First-principles data

gas-phase dissociative electron attachment e⁻ + P(NH2)(OtBu)2 → P(NH2)(OtBu) + OtBu⁻ by B2GP-PLYP-D3(BJ)//ωB97X-D3(BJ) (remark: not checked against measurements) => thermochemical threshold Eth(0 K) 2.04 eV
gas-phase electron-impact dissociative ionization e + TaF5(PH3) → TaF5⁺ + PH3 + 2e by CCSD(T)//ωB97X-D3(BJ) (remark: not checked against measurements) => thermochemical threshold Eth(0 K) 14.02 eV
gas-phase dissociative ionization e⁻ + Pt(MeCp)Me2(NH2) → Pt(MeCp)Me2 + NH2⁺ + 2 e⁻ by r2SCAN-D4//ωB97X-D3(BJ) (remark: not checked against measurements) => thermochemical threshold Eth(0 K) 13.13 eV
gas-phase dissociative ionization e⁻ + PdF(acac) → Pd(acac) + F⁺ + 2 e⁻, acac: acetylacetonato by r2SCAN-D4//ωB97X-D3(BJ) (remark: not checked against measurements) => thermochemical threshold Eth(0 K) 21.35 eV
the gas-phase dissociative electron attachment e⁻ + SnCl3(SMe) → SnCl2(SMe)⁻ + Cl by CCSD(T)//ωB97X-D3(BJ) (remark: not checked against measurements) => thermochemical threshold Eth(0 K) -0.07 eV
gas-phase ion-pair formation e⁻ + CuF(hfac) → CuF⁺ + hfac⁻ + e⁻, hfac: hexafluoroacetylacetonato by ωB97M-V//ωB97X-D3(BJ) (remark: not checked against measurements) => thermochemical threshold Eth(0 K) 9.55 eV
gas-phase dissociative electron attachment e⁻ + Cr(CO)5(CNMe) → Cr(CO)5⁻ + CNMe, CNMe: methyl isocyanide by PBE0-D3(BJ)//ωB97X-D3(BJ) (remark: not checked against measurements) => thermochemical threshold Eth(0 K) -0.17 eV
gas-phase dissociative ionization e⁻ + Ir(acac) → Ir + acac⁺ (rearranged) + 2 e⁻, acac: acetylacetonato by CCSD(T)//ωB97X-D3(BJ) (remark: not checked against measurements; some of this molecule's thresholds have a large triples correction; includes a large, rough spin-orbit shift) => thermochemical threshold Eth(0 K) 11.67 eV
gas-phase ion-pair formation e⁻ + La(NH2)(NMe2)2 → La(NH2)(NMe2)⁺ + NMe2⁻ + e⁻ by PBE0-D3(BJ)//ωB97X-D3(BJ) (remark: not checked against measurements) => thermochemical threshold Eth(0 K) 7.64 eV
gas-phase DEA channel PCl2(NiPr2) + e⁻ → PCl2 + NiPr2⁻ by ωB97M-V//ωB97X-D3(BJ) (remark: not checked against measurements) => thermochemical threshold Eth(0 K) 2.40 eV
gas-phase dissociative electron attachment e⁻ + Nb(vinyl)F4 → NbF4⁻ + C2H3 by CCSD(T)//ωB97X-D3(BJ) (remark: not checked against measurements) => thermochemical threshold Eth(0 K) 1.04 eV
gas-phase dissociative ionization e⁻ + W(O)Et4 → W(O)Et3⁺ + C2H5 + 2 e⁻ by r2SCAN-D4//ωB97X-D3(BJ) (remark: not checked against measurements) => thermochemical threshold Eth(0 K) 7.71 eV